m-HfO₂, carbon substitutional on oxygen, charge -2, at a 4-fold site of O, C1 symmetry, local vibrational mode: the only one | RPBE at r2SCAN's lattice (remark: its lab check passed, but had no case like this; may lie within the host's longitudinal optical band) | harmonic frequency 863 1/cm
otherwise H-saturated Si(110) surface, band of the Ge-Cl stretch of Cl bonded to Ge (mixed with the motion of the slab's own bonds; one mode per cell) at the reacting site after the step SiH2Cl2(g) → SiH2Cl* + Cl* (at two bonded surface atoms (bare Ge and bare Ge)), slab model with a cell area of 1.3 nm² | rev-vdW-DF2 (remark: the product may have lower forms; less sure, as it couples to atoms that were held) | harmonic vibrational frequency 347 1/cm
ZB GaAs, hydrogen interstitial neighboring a silicon substitutional on arsenic, charge 0, nearly C3v symmetry, local vibrational mode: the highest of 6, mainly a stretch of Si-H | DFT (r2SCAN) (remark: rough, as the stretch pulls hard on its neighbours) | harmonic frequency 2196 1/cm | harmonic wavenumber for a supercell of 64 lattice sites with single-k-point sampling 2174 1/cm | harmonic LVM frequency ω after D-for-H substitution at the defect 1565 1/cm
β-Si3N4(0001) with 6.0 NH2 and 6.0 NH per nm², band of the rock of NH2 bonded to Si (the higher in wavenumber of 2 such; 4 modes per cell) at the reacting site after the step N-H* + MoF6 → N-MoF5* + HF, 1.5 nm² cell | DFT (PBEsol) (remark: such values missed their lab check in r2SCAN+rVV10; the product may have lower forms) | harmonic vibrational frequency (intensity-weighted average) 866 1/cm